Calculated properties

DFT (r2SCAN) run on InGaZnO4 [P2/m], interstitial F next to interstitial F, Ga and Zn ordered in rows, charge 0, on the O site with 2 Ga at 1.89 to 1.90 Å and 2 Zn at 1.99 to 2.34 Å (remark: such values missed their lab check) finished: initial-state O 1s BE shift vs. pristine bulk (one atom, 3.2 Å from defect center) = -0.27 eV, initial-state O 1s BE shift vs. pristine bulk (one atom, 3.5 Å from defect center) = -0.23 eV, initial-state O 1s BE shift vs. pristine bulk (one atom, 3.9 Å from defect center) = -0.16 eV, initial-state O 1s BE shift vs. pristine bulk (one atom, 5.2 Å from defect center) = -0.19 eV
DFT (r2SCAN) run on bixbyite In2O3 [Ia-3], Al on In's site next to N on O's site, charge +1, on the In site with 6 O at 2.13 to 2.23 Å (remark: such values missed their lab check) finished: initial-state O 1s BE shift vs. pristine bulk (one atom, 1.5 Å from defect center) = 1.61 eV, initial-state O 1s BE shift vs. pristine bulk (one atom, 2.2 Å from defect center) = 0.50 eV, O 1s ΔBE (initial state, defective minus perfect crystal, 2-atom average at 2.4 Å from the defect center) = 0.15 eV, initial-state O 1s BE shift vs. pristine bulk (one atom, 2.8 Å from defect center) = 0.56 eV, initial-state O 1s BE shift vs. pristine bulk (one atom, 3.6 Å from defect center) = 0.52 eV, O 1s ΔBE (initial state, defective minus perfect crystal, 2-atom average at 3.8 Å from the defect center) = 0.21 eV
DFT (r2SCAN) run on monoclinic HfO2 [P2_1/c], Si–N defect pair (Si_Hf–N_i), q = +3 (remark: such values missed their lab check) finished: initial-state O 1s BE shift vs. pristine bulk (one atom, 3.5 Å from defect center) = 0.72 eV, initial-state O 1s BE shift vs. pristine bulk (one atom, 3.9 Å from defect center) = 0.49 eV
DFT (r2SCAN) run on sapphire (Al2O3), H–O defect pair (H_i–O_i), q = -1 (remark: such values missed their lab check) finished: initial-state O 1s BE shift vs. pristine bulk (one atom, 3.1 Å from defect center) = -0.61 eV, initial-state O 1s BE shift vs. pristine bulk (one atom, 3.4 Å from defect center) = -1.09 eV, initial-state O 1s BE shift vs. pristine bulk (one atom, 5.1 Å from defect center) = -0.75 eV, initial-state O 1s BE shift vs. pristine bulk (one atom, 5.2 Å from defect center) = -0.60 eV, initial-state O 1s BE shift vs. pristine bulk (one atom, 5.3 Å from defect center) = -0.71 eV